DFT results

Au at a Σ17(530)[001] STGB of bcc Mo, Γ = 1/0.87 atoms/nm² | DFT-r2SCAN (remark: only its sign was checked against measurements) | ΔW_sep per solute atom (Rice-Wang), solute at the most stable site of either fracture surface, negative for embrittlement: -1.36 eV | work of separation with solute minus that without, per area (solute at the most stable site of either fracture surface): -0.25 J/m²
4H-carborundum, Mg_Si-Si_C, 4H polytype, charge +3, spin 1/2, on the quasi-cubic site of C and the quasi-cubic site of Si, about Cs symmetry, nucleus: Si with 4 C at 1.82 to 1.97 Å, 1 Mg at 2.39 Å and 3 Si at 2.45 to 2.49 Å, part of the defect, 4.29 Å from the atom with the most spin | r²SCAN on HSE06 geometries (remark: the isotropic part lacks core polarization) | isotropic hyperfine constant a(²⁹Si): 2.24 MHz | A_dip(²⁹Si) (A∥ = A_iso + 2A_dip): 0.22 MHz
Ni (nickel) in Fm-3m, No. 225, free-standing 0.2 nm thick (111) film, thickness of 1 atomic plane | RPBE on rescaled PBEsol geometries (remark: not checked against measurements) | excess energy with respect to bulk at 0 K: 1.136 eV/atom | surface excess energy based on nominal area at 0 K: 1.67 J/m²
ordered Ga0.25Al0.75P in P-43m, No. 215, Mg_Al center, ordered alloy | DFT-r2SCAN | QTAIM charge of the Mg atom with the defect in the -1 charge state: 1.61 e
amorphous In-Ga oxide (In:Ga = 1:2), O atom (neighbours Ga at 1.85 Å (which has 4 O), Ga at 1.89 Å (4 O), Ga at 1.96 Å (5 O)), defect-free, quenched sample 2, 1 eV broadening, energy scale calibrated to ZnO's measured peak | LAK with a full core hole on r²SCAN geometries (remark: such values missed their lab check; a learned potential made the glass) | oxygen K-edge XAS onset (0.25 Mb cross-section threshold): 532.67 eV | normalized first moment of the O K-edge XAS spectrum over 528–548 eV: 538.86 eV | X-ray absorption peak energy Ep (O K edge, 1st of 3 peaks): 534.3 eV | O K-edge XAS peak position (peak 2 of 3): 537.0 eV | oxygen K-edge NEXAFS peak position (3rd peak out of 3): 540.8 eV
breaking of the silicon-silicon bond in SiH(SiH3)2-SiH3 (a molecular model of silicon) by the F⁻ ion in water, with 4 extra explicit water molecules and 1 M etchant, via an associative route | r²SCAN-D4/SMD//B3LYP-D4 (remark: this method missed its lab check) | ΔGRC relative to isolated reactants (T = 25 °C): 26.5 kJ mol⁻¹ | ΔG of TS1 for Si-F bond formation at 25 °C with respect to the separate reactants: 61.7 kJ mol⁻¹ | free energy of intermediate 1 (adduct) at 25 °C with respect to the separated reactants: 55.4 kJ mol⁻¹ | relative Gibbs energy ΔG of INT2 (bond cleaved, incoming group bound to the central atom, 25 °C, separated reactants as zero): 109.7 kJ mol⁻¹ | relative free energy ΔG of the bond-cleaved intermediate Int3 bearing a new group on the centre at 25 °C (separated reactants taken as zero): 114.2 kJ mol⁻¹ | TS4 Gibbs energy ΔG referenced to the separate reactants at 25 °C (transfer of hydrogen): 106.9 kJ mol⁻¹
N2H4* → NH2NH* + H*, Ru(0001), 1.3 chd nm⁻² precoverage, 1.59 nm² cell, chd: 1,3-cyclohexadiene | rev-vdW-DF2 (remark: the search may have missed a lower arrangement of the layer) | r(N···H) of the scissile bond in the transition structure: 1.50 Å | magnitude of the imaginary vibrational wavenumber at the saddle point, slab kept rigid: 1226 cm⁻¹ | q_ads(TS), net Bader charge: -0.21 e | zero-point energy correction to the forward activation energy: -0.26 eV
AlN(10-10) passivated by one OH on each outermost Al and one H on each outermost N, with 6.5 HCl per nm² adsorbed, removal of one surface atom as AlCl3(g), 0.93 nm² supercell | HSE06//r²SCAN+rVV10 (remark: not checked against measurements; a rebuilt layer, which a real surface needn't reach; an upper bound; the starting surface has a lower form) | E_removal (easiest site found, any ligands from the surface): 2.89 eV